Relaxed structures from a DFT study of an O vacancy near the interface of amorphous La2O3 on amorphous HfO2

They can include metastable forms and reference structures, such as a clean host or a free molecule. Learned potentials proposed many of the starting structures, and made any amorphous part.

A periodic cell (Hf40La36O133), relaxed in r2SCAN:
209
Lattice="11 0 0 0 11 0 0 0 24.8596" pbc="T T T"
La 1.972 9.184 0.081
La 1.225 4.728 0.303
O 4.447 6.184 0.3
Hf 9.667 7.137 0.339
O 8.29 2.19 0.37
O 0.596 7.365 0.853
La 7.627 10.572 0.917
O 0.706 10.842 0.878
La 4.368 1.965 1.104
O 0.318 3.053 1.496
La 7.584 4.371 1.482
O 8.892 8.546 1.461
O 5.921 8.588 1.587
O 9.494 5.666 1.739
O 2.889 8.572 2.053
O 6.008 0.614 2.26
O 3.722 3.817 2.377
La 4.036 6.029 2.856
La 0.741 0.801 2.979
O 6.372 5.731 3.063
O 3.236 0.847 3.154
La 4.558 9.798 3.222
La 0.771 7.973 3.304
O 9.47 0.162 3.418
La 7.701 7.719 3.424
O 8.138 3.474 3.554
La 10.59 4.292 3.686
O 1.566 5.885 3.76
La 7.537 1.232 4.038
La 3.43 2.799 4.54
O 9.735 7.838 4.49
O 6.612 9.44 4.514
O 1.082 10.017 4.484
O 0.945 2.591 4.554
O 4.264 4.954 5.049
O 3.882 8.195 4.973
O 5.739 2.264 5.298
La 6.588 4.521 5.304
La 9.86 10.074 5.686
O 7.312 6.68 5.823
O 9.982 4.379 5.876
O 8.467 0.916 6.224
La 2.657 10.52 6.224
La 2.589 6.423 6.333
La 5.664 8.252 6.543
O 0.649 7.644 6.568
La 9.581 6.558 6.668
O 2.789 1.943 6.767
La 0.428 2.65 6.933
O 5.096 10.488 7.139
O 0.556 10.905 7.185
La 6.566 1.25 7.461
O 1.645 4.559 7.643
O 9.124 8.827 7.671
O 3.045 8.795 7.813
O 6.443 3.592 7.901
O 4.318 5.879 7.872
La 3.9 3.521 8.226
La 0.646 8.907 8.532
O 9.536 5.916 9.002
O 5.887 8.111 9.108
O 0.311 2.465 9.381
La 4.353 10.029 9.404
O 4.506 1.427 9.525
O 7.359 0.18 9.608
La 7.617 4.752 9.6
La 8.022 8.897 9.696
La 0.626 5.026 9.93
La 4.045 6.641 9.985
O 1.753 7.104 9.95
O 2.069 10.387 10.017
La 9.643 0.912 10.273
O 2.875 4.073 10.318
O 10.22 9.54 10.454
O 8.539 2.982 10.605
La 2.065 1.52 10.658
O 5.806 4.121 11.2
La 6.193 1.799 11.329
O 3.922 8.591 11.554
La 1.362 8.767 11.74
O 8.053 5.598 11.943
O 0.007 1.424 12.205
O 7.484 9.294 12.222
O 3.783 1.653 12.312
O 10.866 6.984 12.306
O 8.39 1.007 12.434
O 0.947 4.565 12.418
O 4.459 5.944 12.354
La 3.21 3.942 12.72
La 9.46 3.251 12.895
Hf 6.354 5.12 12.929
La 8.757 7.522 13.061
O 1.921 10.581 13.197
Hf 4.289 7.747 13.349
O 7.128 3.217 13.412
O 5.905 0.713 13.614
O 2.299 7.389 13.567
Hf 7.728 10.642 13.628
O 6.288 7.153 13.682
Hf 0.789 6.098 13.841
Hf 0.297 0.471 14.012
Hf 3.652 0.467 13.991
O 9.726 9.972 14.03
O 1.775 1.909 14.434
O 4.377 9.541 14.376
O 5.204 4.402 14.53
O 10.608 4.538 14.719
O 2.322 4.865 14.872
O 7.939 5.788 14.866
O 10.373 7.295 14.942
O 10.262 1.967 15.011
Hf 6.271 2.329 15.018
O 4.242 2.018 15.1
O 7.673 8.986 15.39
O 4.511 7.183 15.491
O 7.684 0.802 15.553
Hf 1.026 3.283 15.662
Hf 6.614 7.093 15.779
Hf 9.82 8.944 16.012
O 0.229 10.556 15.956
O 2.859 10.877 15.975
O 8.079 3.331 16.168
Hf 4.017 4.749 16.151
Hf 9.429 5.358 16.223
Hf 4.061 9.132 16.385
O 5.297 0.126 16.523
Hf 9.267 1.606 16.831
O 2.752 3.31 16.828
O 5.383 3.058 16.92
O 0.301 5.819 16.931
O 8.677 7.165 17.034
Hf 6.934 10.283 17.091
Hf 3.776 1.496 17.192
O 5.922 5.575 17.209
O 2.358 8.369 17.201
O 5.859 8.489 17.248
O 8.952 10.482 17.355
Hf 1.508 10.253 17.536
O 3.33 5.986 17.604
O 10.892 8.857 17.787
Hf 7.032 3.744 17.918
O 1.804 1.317 17.982
O 8.747 4.873 18.125
O 7.75 1.812 18.237
Hf 1.412 6.624 18.282
O 3.563 10.348 18.282
O 10.122 1.161 18.831
Hf 4.814 6.29 18.939
O 1.437 4.574 19.011
O 6.319 10.352 19.022
Hf 0.659 2.677 19.083
O 4.619 1.715 19.169
Hf 8.911 6.574 19.164
O 8.486 8.575 19.189
Hf 9.878 10.069 19.27
O 6.859 6.547 19.61
O 0.916 10.386 19.562
O 10.866 6.96 19.699
O 4.498 4.581 19.815
O 7.06 3.492 19.909
Hf 4.524 10.815 19.963
O 2.771 6.662 20.085
O 4.79 7.991 20.06
Hf 6.697 8.622 20.144
Hf 8.448 1.915 20.349
O 10.022 3.252 20.31
O 1.793 2.628 20.785
Hf 5.271 2.869 20.803
Hf 2.45 4.71 20.819
O 8.615 10.862 20.762
O 10.354 9.127 21.222
O 3.181 9.686 21.165
O 9.075 5.85 21.282
O 5.8 9.97 21.428
O 0.674 5.228 21.52
Hf 1.238 9.964 21.458
O 6.738 1.704 21.627
O 4.164 1.081 21.678
Hf 3.634 7.666 21.839
O 7.62 7.963 21.784
Hf 10.828 7.045 21.924
O 3.749 3.536 22.025
Hf 10.124 4.063 22.265
O 6.133 4.257 22.325
O 9.095 2.233 22.415
O 1.555 8.136 22.41
Hf 7.379 5.957 22.501
Hf 8.611 9.6 22.51
O 3.011 5.873 22.601
O 1.099 0.46 22.668
O 5.408 6.717 22.676
Hf 2.503 2.032 22.798
Hf 5.016 10.72 23.138
O 0.671 3.145 23.339
O 8.408 4.414 23.439
O 9.741 8.134 23.379
Hf 7.272 2.586 23.499
Hf 4.525 4.793 23.624
O 10.608 5.765 23.661
O 4.127 8.835 23.658
O 6.721 9.448 23.844
O 9.081 10.775 23.948
O 3.368 0.593 24.126
O 6.07 1.004 24.202
O 3.09 3.407 24.366
O 7.451 6.655 24.447
La 10.496 1.465 24.563
Hf 5.71 7.769 24.653
O 5.863 3.644 24.785

A periodic cell (Hf40La36O133, charge +1, net moment 1 μB), relaxed in r2SCAN:
209
Lattice="11 0 0 0 11 0 0 0 24.8596" pbc="T T T"
La 1.977 9.186 0.085
La 1.226 4.723 0.332
O 4.451 6.189 0.298
Hf 9.678 7.138 0.338
O 8.296 2.196 0.375
O 0.606 7.365 0.847
La 7.641 10.568 0.929
O 0.709 10.842 0.88
La 4.38 1.968 1.125
O 0.323 3.045 1.501
La 7.595 4.382 1.484
O 8.902 8.541 1.461
O 5.931 8.597 1.583
O 9.521 5.655 1.723
O 2.897 8.571 2.052
O 6.019 0.613 2.263
O 3.709 3.822 2.374
La 4.037 6.031 2.855
La 0.744 0.8 2.981
O 6.374 5.735 3.061
O 3.243 0.85 3.152
La 4.562 9.8 3.224
La 0.774 7.974 3.302
O 9.464 0.156 3.399
La 7.701 7.723 3.428
O 8.145 3.485 3.555
La 10.592 4.292 3.696
O 1.567 5.885 3.762
La 7.547 1.244 4.033
La 3.428 2.799 4.543
O 9.737 7.832 4.487
O 6.608 9.433 4.52
O 1.081 10.017 4.482
O 0.944 2.587 4.558
O 4.265 4.955 5.044
O 3.869 8.206 4.982
O 5.742 2.266 5.297
La 6.588 4.524 5.299
La 9.861 10.072 5.68
O 7.313 6.679 5.823
O 9.985 4.373 5.884
O 8.479 0.92 6.217
La 2.657 10.506 6.223
La 2.583 6.415 6.32
La 5.659 8.246 6.541
O 0.651 7.646 6.564
La 9.581 6.557 6.658
O 2.789 1.937 6.765
La 0.425 2.63 6.928
O 5.094 10.483 7.145
O 0.557 10.9 7.183
La 6.572 1.243 7.445
O 1.639 4.553 7.647
O 9.125 8.831 7.666
O 3.046 8.782 7.83
O 6.444 3.578 7.913
O 4.316 5.873 7.863
La 3.902 3.513 8.217
La 0.642 8.901 8.528
O 9.528 5.927 8.997
O 5.885 8.109 9.111
O 0.314 2.449 9.387
La 4.351 10.027 9.4
O 4.492 1.425 9.532
O 7.366 0.197 9.613
La 7.619 4.753 9.585
La 8.022 8.896 9.676
La 0.617 5.014 9.895
La 4.026 6.65 9.959
O 1.733 7.104 9.96
O 2.059 10.387 10.022
La 9.645 0.906 10.282
O 2.869 4.064 10.311
O 10.214 9.54 10.461
O 8.574 3.005 10.621
La 2.07 1.514 10.651
O 5.804 4.115 11.189
La 6.191 1.795 11.313
O 3.906 8.596 11.553
La 1.346 8.775 11.736
O 8.047 5.606 11.939
O 10.989 1.427 12.248
O 7.475 9.306 12.214
O 3.802 1.642 12.31
O 4.446 5.938 12.339
O 10.845 7.005 12.322
O 8.386 1.021 12.447
O 0.925 4.572 12.402
La 3.204 3.934 12.685
La 9.461 3.266 12.874
Hf 6.346 5.117 12.904
La 8.737 7.532 13.049
O 1.924 10.593 13.216
Hf 4.268 7.736 13.329
O 7.138 3.227 13.403
O 5.908 0.714 13.623
O 2.281 7.387 13.567
Hf 7.724 10.641 13.619
O 6.27 7.153 13.668
Hf 0.781 6.087 13.815
Hf 0.323 0.481 14.038
Hf 3.682 0.456 13.982
O 9.715 9.991 14.043
O 1.799 1.974 14.392
O 4.38 9.519 14.38
O 5.208 4.381 14.511
O 10.615 4.527 14.732
O 2.328 4.851 14.845
O 7.923 5.797 14.864
Hf 6.27 2.352 15.005
O 10.348 7.257 14.969
O 4.252 1.991 15.116
O 10.36 1.965 15.177
O 7.655 8.972 15.384
O 4.484 7.139 15.478
O 7.665 0.788 15.573
Hf 1.101 3.305 15.66
Hf 6.585 7.097 15.753
O 0.252 10.483 15.931
Hf 9.816 8.943 16.017
O 2.847 10.875 15.961
Hf 4.048 4.789 16.134
O 8.08 3.302 16.165
Hf 9.446 5.452 16.187
Hf 4.029 9.129 16.378
O 5.272 0.086 16.534
Hf 9.176 1.557 16.832
O 2.8 3.348 16.82
O 5.401 3.063 16.91
O 0.343 5.744 16.933
O 8.696 7.202 17.047
Hf 6.9 10.237 17.09
Hf 3.777 1.502 17.183
O 5.925 5.576 17.199
O 2.341 8.371 17.227
O 5.819 8.461 17.239
O 8.924 10.468 17.348
Hf 1.491 10.27 17.542
O 3.331 5.989 17.609
O 10.881 8.879 17.812
O 1.72 1.391 17.851
Hf 7.04 3.76 17.912
O 8.787 4.877 18.077
O 7.705 1.813 18.259
Hf 1.425 6.61 18.288
O 3.517 10.406 18.288
O 10.102 1.191 18.768
Hf 4.816 6.29 18.941
O 1.443 4.523 19.025
O 6.302 10.329 19.017
O 4.602 1.728 19.17
Hf 0.688 2.653 19.187
Hf 8.915 6.565 19.173
O 8.489 8.571 19.21
Hf 9.865 10.083 19.274
O 6.859 6.541 19.594
O 0.897 10.483 19.569
O 10.873 6.939 19.685
O 4.494 4.586 19.823
O 7.063 3.522 19.907
Hf 4.519 10.827 19.97
O 2.76 6.649 20.078
O 4.786 7.978 20.068
Hf 6.693 8.612 20.155
O 10.031 3.241 20.323
Hf 8.43 1.929 20.364
O 1.805 2.577 20.808
Hf 5.274 2.882 20.808
Hf 2.465 4.719 20.84
O 8.621 10.88 20.762
O 3.171 9.684 21.135
O 10.362 9.125 21.2
O 9.076 5.849 21.28
O 5.795 9.969 21.427
O 0.676 5.215 21.513
Hf 1.237 9.975 21.453
O 6.737 1.711 21.62
O 4.172 1.079 21.688
Hf 3.639 7.675 21.849
O 7.62 7.96 21.789
Hf 10.839 7.042 21.923
O 3.742 3.531 22.03
Hf 10.129 4.068 22.29
O 6.133 4.256 22.33
O 9.089 2.243 22.419
O 1.559 8.14 22.4
Hf 7.381 5.957 22.509
Hf 8.618 9.598 22.514
O 3.016 5.877 22.596
O 1.115 0.447 22.692
O 5.412 6.716 22.678
Hf 2.521 2.018 22.837
Hf 5.034 10.722 23.146
O 0.679 3.14 23.345
O 9.752 8.135 23.37
Hf 7.275 2.589 23.513
O 8.411 4.421 23.452
Hf 4.529 4.793 23.638
O 4.131 8.839 23.647
O 10.62 5.766 23.653
O 6.729 9.452 23.84
O 9.085 10.776 23.945
O 3.386 0.593 24.142
O 6.084 1.008 24.205
O 3.098 3.406 24.378
O 7.456 6.662 24.45
La 10.499 1.463 24.575
Hf 5.716 7.773 24.655
O 5.869 3.651 24.791

A periodic cell (Hf40La36O133, charge -1, net moment 1 μB), relaxed in r2SCAN:
209
Lattice="11 0 0 0 11 0 0 0 24.8596" pbc="T T T"
La 1.946 9.204 0.061
La 1.202 4.757 0.347
O 4.444 6.2 0.301
Hf 9.635 7.136 0.325
O 8.281 2.211 0.372
O 0.566 7.386 0.826
La 7.63 10.589 0.939
O 0.69 10.862 0.873
La 4.354 1.984 1.114
O 0.313 3.052 1.502
La 7.531 4.387 1.514
O 8.88 8.545 1.46
O 5.91 8.609 1.579
O 9.474 5.653 1.713
O 2.86 8.601 2.025
O 5.981 0.63 2.251
O 3.789 3.817 2.402
La 4.007 6.072 2.886
La 0.699 0.807 2.982
O 6.348 5.766 3.07
O 3.201 0.855 3.189
La 4.527 9.815 3.197
La 0.728 7.959 3.268
O 9.405 0.193 3.371
La 7.678 7.732 3.428
O 1.511 5.832 3.546
O 8.093 3.493 3.573
La 10.552 4.28 3.683
La 7.472 1.247 4.064
O 9.72 7.826 4.477
O 6.619 9.505 4.484
O 1.018 10.006 4.46
O 0.91 2.58 4.567
La 3.391 2.842 4.551
O 3.912 8.129 4.868
O 4.205 4.992 5.077
O 5.692 2.318 5.314
La 6.537 4.559 5.355
La 9.806 10.081 5.674
O 7.285 6.734 5.8
O 9.979 4.392 5.88
O 8.413 0.908 6.221
La 2.597 10.622 6.17
La 2.624 6.5 6.434
La 5.661 8.358 6.484
O 0.612 7.595 6.583
La 9.551 6.554 6.687
O 2.744 1.989 6.793
La 0.405 2.705 6.975
O 5.027 10.594 7.041
O 0.496 10.928 7.16
La 6.54 1.303 7.501
O 1.67 4.591 7.671
O 9.105 8.823 7.652
O 2.966 8.885 7.673
O 6.473 3.664 7.867
O 4.343 5.916 7.906
La 3.895 3.549 8.246
La 0.605 8.932 8.51
O 5.782 8.329 8.945
O 9.607 5.874 9.016
La 4.279 10.11 9.322
O 0.27 2.469 9.4
O 4.563 1.469 9.466
O 7.329 0.186 9.622
La 7.685 4.731 9.652
La 7.945 8.866 9.693
O 1.879 7.141 9.916
La 0.705 5.104 9.974
La 4.263 6.679 10.034
O 2.015 10.417 9.997
La 9.627 0.853 10.285
O 2.882 3.989 10.34
O 10.193 9.464 10.453
O 8.47 2.86 10.621
La 2.009 1.559 10.691
O 5.833 4.089 11.237
La 6.221 1.754 11.342
O 3.976 8.599 11.571
La 1.417 8.737 11.708
O 0.023 1.364 12.198
O 8.288 5.284 12.177
O 10.937 6.937 12.248
O 7.496 9.274 12.22
O 3.796 1.595 12.295
O 1.01 4.532 12.433
O 4.461 5.92 12.389
O 8.411 0.956 12.471
La 3.272 3.906 12.737
La 9.433 3.216 12.905
Hf 6.404 5.081 12.944
La 8.787 7.452 12.935
O 1.936 10.532 13.21
O 7.102 3.142 13.445
Hf 4.32 7.72 13.359
O 5.908 0.654 13.641
O 2.322 7.374 13.575
Hf 7.735 10.583 13.644
O 6.337 7.125 13.68
Hf 0.822 6.063 13.823
Hf 0.307 0.422 14.006
Hf 3.663 0.433 13.981
O 9.733 9.927 14.034
O 1.789 1.87 14.419
O 4.398 9.515 14.396
O 5.217 4.403 14.532
O 10.642 4.504 14.733
O 2.343 4.842 14.88
O 7.933 5.747 14.927
O 10.362 7.252 14.89
Hf 6.274 2.262 15.038
O 10.301 1.911 15.051
O 4.242 1.999 15.089
O 7.68 8.978 15.409
O 4.545 7.167 15.5
O 7.703 0.777 15.572
Hf 1.052 3.244 15.656
Hf 6.65 7.085 15.778
O 0.286 10.459 15.92
Hf 9.839 8.895 15.99
O 2.887 10.862 15.983
O 8.104 3.301 16.183
Hf 4.038 4.745 16.152
Hf 9.458 5.337 16.221
Hf 4.091 9.123 16.395
O 5.327 0.129 16.534
Hf 9.274 1.608 16.843
O 2.772 3.299 16.832
O 5.393 3.043 16.92
O 0.309 5.858 16.935
O 8.712 7.167 17.034
Hf 6.964 10.278 17.107
Hf 3.781 1.485 17.189
O 5.932 5.563 17.232
O 2.39 8.36 17.217
O 5.88 8.483 17.271
O 8.992 10.476 17.343
Hf 1.523 10.235 17.529
O 3.337 5.98 17.609
O 10.911 8.837 17.796
Hf 7.041 3.738 17.913
O 1.788 1.313 17.953
O 8.75 4.877 18.125
O 7.746 1.796 18.254
Hf 1.421 6.645 18.285
O 3.573 10.359 18.288
O 10.125 1.164 18.841
Hf 4.822 6.29 18.937
O 1.438 4.579 19.012
O 6.325 10.364 19.033
Hf 0.661 2.682 19.079
O 4.612 1.724 19.175
Hf 8.918 6.583 19.154
O 8.482 8.586 19.18
Hf 9.888 10.069 19.263
O 6.867 6.551 19.625
O 0.923 10.389 19.556
O 10.866 6.964 19.707
O 4.492 4.59 19.828
O 7.056 3.498 19.906
Hf 4.529 10.826 19.969
O 2.768 6.672 20.089
O 4.791 7.996 20.056
Hf 6.697 8.629 20.144
O 10.023 3.256 20.311
Hf 8.447 1.918 20.352
O 1.792 2.631 20.785
Hf 5.267 2.879 20.809
Hf 2.447 4.717 20.82
O 8.618 10.867 20.762
O 10.355 9.136 21.22
O 3.18 9.695 21.162
O 9.075 5.861 21.28
O 5.798 9.975 21.435
O 0.672 5.235 21.521
Hf 1.237 9.974 21.453
O 6.737 1.714 21.63
O 4.164 1.091 21.683
Hf 3.633 7.677 21.833
O 7.62 7.977 21.785
Hf 10.824 7.053 21.922
O 3.74 3.542 22.034
Hf 10.122 4.073 22.266
O 6.119 4.271 22.321
O 9.093 2.241 22.422
O 1.553 8.147 22.406
Hf 7.369 5.966 22.485
Hf 8.605 9.615 22.514
O 3.008 5.886 22.598
O 1.095 0.467 22.668
O 5.401 6.736 22.67
Hf 2.491 2.048 22.808
Hf 5.013 10.735 23.143
O 0.666 3.155 23.343
O 8.398 4.428 23.422
O 9.735 8.145 23.373
Hf 7.266 2.602 23.505
Hf 4.511 4.808 23.631
O 10.602 5.771 23.659
O 4.12 8.852 23.659
O 6.721 9.463 23.846
O 9.077 10.783 23.959
O 3.359 0.611 24.127
O 6.066 1.018 24.205
O 3.074 3.435 24.381
O 7.442 6.668 24.434
La 10.482 1.486 24.565
Hf 5.702 7.786 24.648
O 5.852 3.653 24.779

A periodic cell (Hf40La36O133, charge +2), relaxed in r2SCAN:
209
Lattice="11 0 0 0 11 0 0 0 24.8596" pbc="T T T"
La 2.002 9.196 0.093
O 4.452 6.185 0.305
Hf 9.711 7.132 0.343
O 8.305 2.181 0.394
La 1.245 4.699 0.378
O 0.631 7.374 0.842
La 7.661 10.551 0.941
O 0.723 10.832 0.901
La 4.407 1.964 1.155
O 0.333 3.024 1.524
La 7.629 4.391 1.48
O 8.925 8.527 1.465
O 5.948 8.601 1.581
O 9.579 5.635 1.707
O 2.923 8.567 2.056
O 6.04 0.604 2.267
O 3.679 3.833 2.37
La 4.048 6.034 2.853
La 0.761 0.807 2.99
O 6.39 5.733 3.051
O 3.264 0.855 3.16
La 4.578 9.802 3.233
La 0.783 7.989 3.293
O 9.475 0.146 3.383
La 7.709 7.726 3.433
O 8.173 3.497 3.551
La 10.603 4.302 3.71
O 1.58 5.903 3.776
La 7.575 1.257 4.018
La 3.435 2.807 4.546
O 9.749 7.832 4.482
O 6.62 9.428 4.526
O 1.101 10.021 4.485
O 0.949 2.595 4.567
O 4.28 4.956 5.043
O 3.877 8.217 4.994
O 5.756 2.265 5.28
La 6.609 4.524 5.286
La 9.876 10.08 5.671
O 7.324 6.679 5.823
O 9.982 4.376 5.896
O 8.508 0.94 6.203
La 2.675 10.513 6.222
La 2.587 6.427 6.283
La 5.672 8.243 6.546
La 9.592 6.574 6.643
O 0.666 7.667 6.559
O 2.792 1.946 6.765
La 0.419 2.62 6.917
O 5.108 10.489 7.141
O 0.573 10.921 7.173
La 6.593 1.246 7.418
O 1.636 4.574 7.628
O 9.129 8.847 7.649
O 4.325 5.897 7.849
O 6.451 3.591 7.878
O 3.07 8.782 7.855
La 3.916 3.542 8.18
La 0.66 8.919 8.515
O 9.493 5.992 8.996
O 5.905 8.11 9.12
O 0.298 2.467 9.393
La 4.38 10.041 9.394
O 4.474 1.45 9.51
La 7.581 4.803 9.522
O 7.361 0.205 9.604
La 8.051 8.885 9.66
La 0.612 5.04 9.82
La 3.981 6.692 9.924
O 1.697 7.148 9.975
O 2.076 10.419 10.015
La 9.638 0.923 10.286
O 2.855 4.051 10.271
O 10.232 9.616 10.428
La 2.1 1.553 10.576
O 8.555 3.059 10.561
O 5.776 4.142 11.125
La 6.173 1.806 11.267
O 3.901 8.647 11.545
La 1.302 8.888 11.737
O 8.045 5.583 11.968
O 7.512 9.29 12.206
O 3.805 1.612 12.289
O 0.921 4.671 12.303
O 4.381 5.94 12.309
O 10.784 7.127 12.314
O 8.337 1.06 12.387
O 10.911 1.475 12.362
La 3.153 3.914 12.649
La 9.407 3.378 12.749
Hf 6.291 5.105 12.838
La 8.688 7.53 13.102
Hf 4.223 7.738 13.284
O 1.903 10.668 13.291
O 7.112 3.235 13.355
O 2.237 7.495 13.53
O 5.907 0.699 13.599
O 6.229 7.128 13.634
Hf 7.761 10.67 13.571
Hf 0.773 6.149 13.712
Hf 3.754 0.428 13.958
Hf 0.42 0.65 14.146
O 9.694 10.076 14.111
O 1.748 2.217 14.3
O 4.375 9.483 14.403
O 5.204 4.356 14.468
O 10.56 4.622 14.603
O 2.358 4.964 14.763
O 7.899 5.816 14.931
Hf 6.263 2.361 14.975
O 10.402 7.279 15.029
O 4.237 1.968 15.096
O 4.413 7.059 15.432
O 7.639 8.881 15.41
O 7.627 0.7 15.545
O 10.555 2.15 15.671
Hf 1.127 3.534 15.66
Hf 6.481 7.077 15.706
Hf 9.816 8.996 16.047
O 0.192 10.579 15.994
O 2.794 10.901 15.951
O 7.971 3.172 16.128
Hf 4.072 4.825 16.081
Hf 9.495 5.578 16.139
Hf 3.922 9.105 16.382
O 5.22 0.066 16.537
Hf 9.053 1.458 16.843
O 2.812 3.388 16.763
O 5.378 3.061 16.891
O 0.448 5.364 16.903
Hf 6.821 10.148 17.044
O 8.889 7.249 17.131
Hf 3.771 1.523 17.165
O 5.91 5.565 17.169
O 2.241 8.339 17.207
O 5.716 8.403 17.202
O 8.819 10.412 17.396
O 3.336 5.967 17.598
Hf 1.46 10.316 17.588
O 1.766 1.429 17.903
Hf 7.028 3.748 17.886
O 10.863 8.984 17.86
O 8.794 4.854 17.977
O 7.682 1.809 18.303
Hf 1.445 6.451 18.29
O 3.488 10.349 18.282
O 10.092 1.206 18.71
Hf 4.806 6.252 18.948
O 6.276 10.245 18.991
O 1.47 4.372 19.059
O 4.599 1.7 19.171
Hf 8.914 6.518 19.172
Hf 0.733 2.523 19.33
O 8.509 8.523 19.293
Hf 9.837 10.083 19.304
O 6.847 6.512 19.542
O 10.89 6.851 19.604
O 0.864 10.611 19.63
O 4.481 4.553 19.834
O 7.055 3.534 19.897
O 2.724 6.579 20.035
Hf 4.509 10.796 19.961
O 4.774 7.906 20.107
Hf 6.684 8.564 20.169
Hf 8.416 1.935 20.386
O 10.046 3.205 20.355
Hf 5.282 2.86 20.812
O 8.625 10.893 20.793
O 1.823 2.499 20.918
Hf 2.484 4.677 20.881
O 3.152 9.648 21.098
O 10.379 9.086 21.18
O 9.084 5.833 21.287
O 5.787 9.946 21.413
O 0.679 5.183 21.5
Hf 1.235 9.966 21.474
O 6.742 1.703 21.628
O 4.178 1.044 21.701
O 7.597 7.929 21.812
Hf 10.852 7.014 21.926
Hf 3.642 7.663 21.875
O 3.768 3.498 22.06
Hf 10.148 4.05 22.329
O 6.157 4.236 22.344
O 9.087 2.239 22.443
O 1.567 8.114 22.399
Hf 7.397 5.939 22.543
Hf 8.614 9.571 22.523
O 3.027 5.852 22.584
O 5.42 6.682 22.705
O 1.147 0.397 22.762
Hf 2.551 1.981 22.9
Hf 5.064 10.712 23.151
O 0.689 3.119 23.381
O 9.752 8.102 23.355
Hf 7.286 2.581 23.534
O 8.437 4.417 23.495
O 10.655 5.758 23.649
O 4.144 8.822 23.627
Hf 4.55 4.778 23.656
O 6.744 9.441 23.835
O 9.106 10.743 23.946
O 3.428 0.562 24.183
O 6.108 1 24.209
O 3.115 3.388 24.402
O 7.464 6.651 24.478
La 10.502 1.442 24.601
Hf 5.727 7.759 24.666
O 5.883 3.649 24.81
